DFT results

Within r2SCAN+rVV10 with HSE06 band edges, Ni on Mg's site in Mg4TeSe2S (P-4m2) (site 2g at 0 0.5 0.15) is found to have a (+/0) thermodynamic transition level above the valence band edge of 0.21 eV, a donor ionization energy (+/0) of 2.65 eV, an acceptor ionization energy (0/−) of 2.06 eV and a (0/−) thermodynamic transition level below the conduction band edge of 0.81 eV.
A (0001)-oriented surface of hexagonal ZrP (outermost layer half a layer of P, subsurface Zr) was studied in r2SCAN, where its mean tensile surface stress (τ11 + τ22)/2 equals 0.7 N/m.
A (001)-oriented surface of Sc3Se2S2 (No. 12) (outermost layer Se, subsurface Sc) was studied in r2SCAN, where its perpendicular relaxation of the outermost selenium atoms away from the slab's central plane equals 0.01 Å.
Within r2SCAN with HSE06 band edges, a K self-interstitial (K_i) in KNaS (No. 62) is found to have a (+/0) thermodynamic transition level above the valence band edge of 3.54 eV and a donor ionization energy (+/0) of 0.07 eV.
Within r2SCAN, a (101)-oriented surface of MnPd7P2 (No. 139) (outermost layer half a layer of Pd, subsurface Mn and, on the other side, outermost layer half a layer of Pd, subsurface Pd and P) is found to have an average surface energy of the two slab faces of 1.40 J m⁻² and a half the trace of the mean surface stress tensor (tensile positive) of 1.5 N/m.
A neutral Li vacancy in LiPbP3O9 (P-1) (Li-rich) was studied in r2SCAN, where its formation energy of the unrelaxed defect equals 6.56 eV and its change in total magnetic moment equals 1 μ_B.
Within r2SCAN, a dilute Si solute in Mo5Ge3 (I4/mcm) (remark: it replaces Ge; with a chemical potential of -0.14 eV for the replaced atom) is found to have an enthalpy of solution from the pure element of -0.92 eV.
Within r2SCAN, dilute O at the C position (OC) in Zr3GaC2 (No. 194) (remark: with a chemical potential of -1.42 eV for the replaced atom) is found to have an enthalpy of solution from the pure element of -5.19 eV.
A vacancy on the S sublattice (VS) in La2SnS5 (No. 55) (4g site at (0.19, 0.07, 0), under growth conditions most favorable to the defect) was studied in r2SCAN with HSE06 band edges (remark: further charges may be stable), where its formation energy in the +2 charge state with the Fermi level at the valence band maximum equals -0.58 eV.
A (10-10)-oriented surface of MoN2 (No. 194) (outermost layer Mo, subsurface 4 N) was studied in r2SCAN, where its surface formation energy equals 3.06 J m⁻².
Ni on Ge's site in Na4GeO4 (P-1) was studied in r2SCAN with HSE06 band edges, where its luminescence band width at 300 K for capture of a hole by the defect with charge -1 equals 0.57 eV.
Cr at the Te position (CrTe) in Ge(TeO3)2 (No. 14) was studied in r2SCAN with HSE06 band edges, where its (−/2−) thermodynamic transition level above the valence band edge equals 4.65 eV and its (−/2−) thermodynamic transition level below the conduction band edge equals 0.73 eV.
A (110)-oriented surface of HfSe3 (No. 63) (outermost layer Se, subsurface Se and Hf) was studied in r2SCAN+rVV10, where its calculated energy gap at the surface equals 0.36 eV.
Within r2SCAN with HSE06 band edges, a vacancy on the O sublattice (VO) in Ba3(BO3)As (No. 194) (remark: further charges may be stable) is found to have a (2+/+) thermodynamic transition level above the valence band edge of 0.14 eV, a (2+/+) thermodynamic transition level below the conduction band edge of 2.15 eV, a (+/0) thermodynamic transition level above the valence band edge of 0.83 eV and a donor ionization energy (+/0) of 1.46 eV.
A vacancy on the Te sublattice (VTe) in Zn3BeTe4 (No. 121) was studied in HSE06 (remark: further charges may be stable), where its (2+/0) thermodynamic transition level above the valence band edge equals 0.92 eV, its (2+/0) thermodynamic transition level below the conduction band edge equals 1.86 eV, its (0/2−) thermodynamic transition level above the valence band edge equals 1.76 eV and its (0/2−) thermodynamic transition level below the conduction band edge equals 1.02 eV.
Within r2SCAN+rVV10, Hg2NpO4 (No. 2) is found to have a calculated band gap of 1.34 eV.